First-principles data

## atomic O adsorbed on hydroxylated anatase TiO2(001), with 4.7 terminal OH per nm², at an adsorbate coverage of 0.78 per square nanometre
HSE06-D3//r2SCAN+rVV10 results
remark: not checked against measurements; the real surface's reconstruction is left out; a bond of the surface opens
adsorption energy (negative if bound): -1.70 eV
adsorption energy (against half a free O2 molecule): 1.01 eV

## amorphous SiO2 with 4.1 OH per nm², reaction [C4H7O2]* + Ru(tmm)(CO)3 → [C4H7O2]Ru(tmm)(CO)2* + CO (Ru(tmm)(CO)3 = tricarbonyl(trimethylenemethane)ruthenium) at a full inhibitor layer of butanoic acid (bound by nPrCOOH + OH* → C4H7O2* + H2O; 3.4 per nm²), less one molecule per cell,, 1.45 nm² cell
r2SCAN+rVV10 results
remark: not checked against measurements; one patch of a glass that a learned potential made; the slab has a lower form
reaction energy (from the separated reactants to the adsorbed products): 0.70 eV

## free-standing ($\bar{1}$01) slab of monoclinic (P21/c) Hf$_{0.5}$Zr$_{0.5}$O$_2$ with 8 cation layers, alternately stacked Hf and Zr planes, NH replacing O at a coverage of 3 per 35 Å² cell on each face
HSE06 on r2SCAN+rVV10 geometries results
remark: this method missed its lab check; sensitive to the arrangement of H; the k-mesh can miss a band edge
ionisation energy (from the bulk band edge, mean of both faces): 6.10 eV

## aqueous cleavage of the Si-H bond of Si(SiH3)3-H (a cluster model of silicon) by water (helped by ethylenediamine), plus 3 explicit H2O, etchant conc. 1 M, proceeding associatively
r2SCAN-D4/SMD//B3LYP-D4 results
remark: this method missed its lab check
Gibbs energy of the reactant complex relative to the separated reactants (25 °C): 26.3 kJ/mol
Gibbs energy of the first transition state relative to the separated reactants (Si-O forms, 25 °C): 70.6 kJ/mol
Gibbs energy of the intermediate relative to the separated reactants (adduct, 25 °C): 60.7 kJ/mol
Gibbs energy of the second transition state relative to the separated reactants (Si-H breaks and H transfer, 25 °C): 77.2 kJ/mol
Gibbs energy of the product complex relative to the separated reactants (25 °C): -30.3 kJ/mol

## gallium zinc oxide (amorphous, 5 Ga per 1 Zn), O atom (neighbours Ga at 1.90 Å (which has 4 O), Ga at 1.90 Å (5 O), Ga at 2.12 Å (5 O), Zn at 2.14 Å (4 O); 3.09 Å from the defect) at an O vacancy (charge +2; the missing O was bonded to 3 Ga and 1 Zn; nearest metals Ga at 2.1 Å, Ga at 2.3 Å, Ga at 2.8 Å, Zn at 2.9 Å and Ga at 3.1 Å)
HSE06 ΔSCF on r2SCAN geometries results
remark: not checked against measurements; a learned potential made the glass; includes a lasting rearrangement of the glass; without the cell's charged background, about 0.2 eV higher per unit of positive charge
core-level O 1s binding-energy shift (relative to its element's mean in the defect-free film): 0.35 eV

## a-HfO$_2$ (6.7 OH/nm²), reaction MoO2Br2 → MoO2Br* + Br*, lateral cell area 1.19 nm², under 10 Pa of gas
transition-state theory on HSE06-D3(BJ)//r2SCAN+rVV10 results
remark: r2SCAN+rVV10 missed its lab check on sticking probabilities; a lower path may exist; one patch of a glass that a learned potential made; other bonds change too; the product can fall back, so it assumes a further step that takes 1 s; the saddle may be that of another motion; with estimated vibrations
log10 of the net rate per site in s⁻¹, ignoring competing reactions (150 °C): 0.1
log10 of the net rate per site in s⁻¹, ignoring competing reactions (250 °C): 0.2
log10 of the net rate per site in s⁻¹, ignoring competing reactions (350 °C): 0.2
log10 of the net rate per site in s⁻¹, ignoring competing reactions (450 °C): -0.5

## low-density a-InGaZnO$_4$ (ρ = 5.24 g/cm³), 24 In atoms, melt-quench model no. 2, without defects
r2SCAN with semicore states results
remark: such values missed their lab check, which had only other elements; a learned potential made the glass
mean size of the quadrupole coupling C_Q of ¹¹⁵In (over all): 227 MHz
mean size of the quadrupole coupling C_Q of ¹¹⁵In (over the 3 bonded to 4 O): 338 MHz
mean size of the quadrupole coupling C_Q of ¹¹⁵In (over the 13 bonded to 5 O): 240 MHz
mean size of the quadrupole coupling C_Q of ¹¹⁵In (over the 7 bonded to 6 O): 157 MHz

## the gas-phase ion-pair formation e⁻ + As(vinyl)3 → As(vinyl)2⁺ + C2H3⁻ + e⁻
CCSD(T)//ωB97X-D3(BJ) results
remark: not checked against measurements
thermochemical threshold energy at 0 K: 9.66 eV

## Ga$_2$O$_3$ (amorphous), Ga atom (neighbours O at 1.81, 1.85, 1.85 and 1.87 Å; nearest metal Ga at 2.90 Å; 4.75 Å from the defect) at an O vacancy holding one H (charge 0; as H on metal; the missing O was bonded to 3 Ga; nearest metals Ga at 1.7 Å, Ga at 1.8 Å, Ga at 2.1 Å, Ga at 3.4 Å and Ga at 3.4 Å)
r²SCAN results
remark: a learned potential made the glass; this form is never the stable one in HSE06
net s spin on the atom (in its PAW sphere): 0.002 electrons
net p spin on the atom (in its PAW sphere): 0.003 electrons
net d spin on the atom (in its PAW sphere): 0.001 electrons

## gaseous MgCl(NHtBu), name: (tert-butylamido)chloromagnesium
ωB97M-V//ωB97X-D3(BJ) results
N 2p share of the orbital emptied by vertical ionization: 84 %
C 2p share of the orbital emptied by vertical ionization: 8 %
root-mean-square radius of the orbital emptied by vertical ionization: 1.4 Å

## B-substituted wurtzite AlN (4.17% cation-site substitution), (0001)-oriented film at +1% biaxial strain, single Al$_{46}$B$_2$N$_{48}$ special quasirandom structure
r2SCAN+rVV10 results
effective coordination number of Al: 4.0
mean bond length of Al: 1.895 Å
effective coordination number of B: 4.0
mean bond length of B: 1.673 Å
effective coordination number of N: 3.9
mean bond length of N: 1.879 Å

## amorphous 3:1:2 indium-gallium-zinc oxide, Zn atom (bonded to 4 O at 1.87 to 2.07 Å), melt-quench model no. 1, without defects
r²SCAN results
remark: such values missed their lab check; a learned potential made the glass
quadrupole coupling C_Q of ⁶⁷Zn: -29.8 MHz
field-gradient asymmetry η: 0.61

## CCH$_2$CH$_2$CH(O)CHC* + O* -> CCHCH$_2$CH(O)CHC* + OH* on W (110)
r2SCAN+rVV10//rev-vdW-DF2 results
remark: not checked against measurements
reaction energy (each species adsorbed separately): 1.11 eV

## wurtzite BeO with Zn on 4.17% of the cation sites, stress-free, one quasi-random Be46Zn2O48 cell
PBEsol results
remark: not checked against measurements
static permittivity perpendicular to c (at fixed strain): 7.06
static permittivity along c (at fixed strain): 7.87
optical permittivity perpendicular to c: 3.18
optical permittivity along c: 3.25

## bare Ru(0001), tricarbonyl(1,3-cyclohexadiene)ruthenium adsorbed on a full inhibitor layer of trimethoxy(propyl)silane (bound by Si(nPr)(OMe)3 → SiC6H15O3* + ½ H2; 1.9 per nm²), less one molecule per cell,, 1.57 nm² cell
transition-state theory on optB88-vdW//r2SCAN+rVV10 results
remark: not checked against measurements; with estimated vibrations
Arrhenius activation energy of molecular desorption (250 °C): 1.08 eV
log10 of the rate constant of molecular desorption in s⁻¹ (150 °C): 5.2
log10 of the rate constant of molecular desorption in s⁻¹ (250 °C): 7.6
log10 of the rate constant of molecular desorption in s⁻¹ (350 °C): 9.3

## C (Fd$\bar{3}$m), vacancy–Ge complex (Vac$_{\mathrm{C}}$–Ge$_{\mathrm{C}}$), energetically preferred configuration in each charge state
HSE06 results
transition level above valence band (0/-1): 1.94 eV
pressure coefficient of the transition level's height above the valence band (0/-1): 1 meV/GPa
pressure coefficient of the transition level's depth below the conduction band (0/-1): 4 meV/GPa

## otherwise H-passivated Si(110) surface, reaction GeH2(g) → GeH2* (addition to dangling bonds; the Ge atom bridges the two sites) at two bonded surface atoms (bare Si and bare Si), surface supercell of 1.25 nm²
RPBE//r2SCAN+rVV10 results
remark: not checked against measurements
reaction energy (from the separated reactants to the product): -2.07 eV

## neutral hydrolysis of the Hf–N bond of Hf(OH)$_3$-NH$_2$ (a model cluster for the oxidized hafnium nitride surface) in water, microsolvated by 3 additional waters, hydrolysis in pure water
ωB97M-V/C-PCM//B3LYP-D4 results
remark: this method missed its lab check; the change with temperature is unreliable; the metal has fewer neighbors than in many solids, so may react far more easily than its film; the metal may hold too few waters; ωB97M-V's barriers on metals are below measured ones
log10 of the Eyring rate per bond in s⁻¹ (80 °C, in pure water): 3.6
log10 of the Eyring rate per bond in s⁻¹ (160 °C, in pure water): 5.2

## oxygen vacancy in amorphous In–Ga–Zn–O (In:Ga:Zn = 2:1:3), realization no. 3 of the 162-atom cell
HISS + transition-state theory with r2SCAN prefactors results
remark: a learned potential made the glass; not checked against measurements; a lower path may be missing
log10 of the defect's diffusivity in cm²/s (charge +2, at 100 °C): -21.5
log10 of the defect's diffusivity in cm²/s (charge +2, at 200 °C): -17.3
log10 of the defect's diffusivity in cm²/s (charge +2, at 300 °C): -14.5
log10 of the defect's diffusivity in cm²/s (charge +2, at 400 °C): -12.6

## amorphous In-Ga oxide (In:Ga = 1:1), Ga atom (bonded to 5 O at 1.84 to 2.10 Å), defect-free, quenched sample 2
LAK on r2SCAN geometries results
remark: such values missed their lab check; a learned potential made the glass; the sign means little, as η is near 1
quadrupole coupling C_Q of ⁷¹Ga: -16.2 MHz

## zinc-blende GeSi, Pd at the Si position, atomically ordered alloy, net magnetization 1 μB/cell (q = +1), 0 μB/cell (q = 0)
DD-r2SCAN results
remark: the same atoms are lower as another defect; the spin is unsure; such barriers missed their lab check, and real ones can be far lower
Marcus capture barrier (electron capture at charge +1): 1.19 eV
Marcus capture barrier (hole capture at charge 0): 0.04 eV

## gas-phase dissociation Zr(NMe2) → Zr + NMe2
ωB97M-V//ωB97X-D3(BJ) results
remark: not checked against measurements; a ground state's spin is unsure; an atom's spin-orbit lowering may be too small
bond dissociation energy at 0 K: 3.42 eV

## clean Al(111), Si atom (bonded to N and 3 C) of intact adsorbed SiMe3(NMe2), surface concentration Γ = 0.91 nm⁻²
RPBE ΔSCF on r2SCAN+rVV10 geometries results
remark: its lab check passed, but had no case like this; the hole is probably overscreened in this small cell
core-level Si 2p3/2 binding energy (from the Fermi level, calibrated to one measured line): 101.87 eV

## Σ19 (532)[-111] symmetric tilt grain boundary in L12 Al3Sc
PBEsol results
remark: not checked against measurements
work of separation: 2.22 J/m²

## Hf$_{0.5}$Zr$_{0.5}$O$_2$:Be (Pca2₁, 3.12% cation-site substitution, 1.56% of O sites vacant for charge balance), zero pressure, single Zr$_{16}$Hf$_{15}$BeO$_{63}$ SQS realization, uniform (no nucleation or domain walls) switching through the tetragonal phase
r²SCAN results
remark: the same calculation in r2SCAN+rVV10 missed its lab check; real films switch at far lower fields
intrinsic coercive field from the path's steepest slope (forward): 13.3 MV/cm
intrinsic coercive field from the path's steepest slope (backward): 9.7 MV/cm

## CH$_2$OH(ads) → CH$_2$(ads) + OH(ads) on hexagonal MoSi$_2$(10$\bar{1}$1) (Si termination)
r2SCAN+rVV10//rev-vdW-DF2 results
remark: not checked against measurements; the surface itself rearranges
reaction energy (each species adsorbed separately): -1.71 eV

## *CH$_3$CCH → *CH$_3$C + *CH on the Si-terminated (111) facet of C54-TiSi$_2$
rev-vdW-DF2 results
remark: not checked against measurements
reaction energy (each species adsorbed separately): 0.48 eV

## CH$_2$NH$_2$ adsorbed on θ-CuAl$_2$(001) with Al termination
r2SCAN+rVV10//rev-vdW-DF2 results
remark: the same calculation in rev-vdW-DF2 missed its lab check
formation energy (against CH4(g), NH3(g) and H2(g)): 0.39 eV

## the gas-phase dissociative ionization e⁻ + Mo(O)Et → MoO⁺ + C2H5 + 2 e⁻
PBE0-D3(BJ)//ωB97X-D3(BJ) results
remark: not checked against measurements; a ground state's spin is unsure
thermochemical threshold energy at 0 K: 10.27 eV

## the gas-phase dissociative electron attachment e⁻ + TiCl(OH) → Ti(OH)⁻ + Cl
CCSD(T)//ωB97X-D3(BJ) results
remark: not checked against measurements
thermochemical threshold energy at 0 K: 4.44 eV

## amorphous 4:1:1 indium-gallium-zinc oxide, O atom (bonded to 1 In, 1 Ga and 1 Zn; 2.84 Å from the defect) at an O vacancy (charge +2; the missing O was bonded to 1 In, 1 Ga and 2 Zn; nearest metals In at 2.3 Å, Zn at 2.4 Å, Zn at 2.5 Å, Ga at 3.1 Å and Zn at 3.2 Å)
LAK on r2SCAN geometries results
remark: such values missed their lab check; a learned potential made the glass; includes a lasting rearrangement of the glass
quadrupole coupling C_Q of ¹⁷O: 3.87 MHz

## two-atom system of uncharged He and V in free space, lowest state found, E(AB) − E(A) − E(B)
scalar-relativistic MP2 results
remark: not checked against measurements
interaction energy (2.2 Å apart): 0.175 eV
interaction energy (2.4 Å apart): 0.134 eV